Task: estimate the transition-state theory on optB88-vdW//r2SCAN+rVV10 result for the reaction Ru(tmm)(CO)3 → Ru(tmm)(CO)2* + CO* (Ru(tmm)(CO)3 = tricarbonyl(trimethylenemethane)ruthenium) at a full inhibitor layer of 2,2,6,6-tetramethyl-3,5-heptanedione (enol) (bound by Hthd → C11H19O2* + ½ H2; 1.9 per nm²), less one molecule per cell, on bare ruthenium(0001) (1.57 nm² cell, gas at 10 Pa) (remark: not checked against measurements; the inhibitors move aside, over an unknown barrier; with estimated vibrations).
Answer: log10(k_rev/s⁻¹) at 250 °C 10.5 and log10 of the reactive sticking probability at 250 °C 0.0

Q: What does transition-state theory on optB88-vdW//r2SCAN+rVV10 give for the reaction MoOF4 → MoF4* + O* on bare tungsten(110) (1.13 nm² cell, gas at 10 Pa) (remark: r2SCAN+rVV10 missed its lab check on sticking probabilities; a higher saddle may lie on the way; a structure isn't fully relaxed)?
A: The log10(k_rev/s⁻¹) at 250 °C is 4.8.

Q: What does transition-state theory on rev-vdW-DF2//r2SCAN+rVV10 give for the reaction C3H9Si* + H2 → C3H10Si + H* at a full inhibitor layer of chlorotrimethylsilane (bound by SiMe3Cl → SiC3H9* + Cl*; 2.2 per nm²) on pristine (100) surface of TiN (1.78 nm² cell, gas at 10 Pa) (remark: r2SCAN+rVV10 missed its lab check on layers' densities and losses)?
A: The log10(k_rev/s⁻¹) at 250 °C is 5.1, the Arrhenius activation energy for desorption of the gaseous product at 250 °C is 0.69 eV, the common logarithm of k_des in s⁻¹ for the volatile product at 250 °C is 10.4 and the log10 of the reactive sticking probability at 250 °C is -9.3.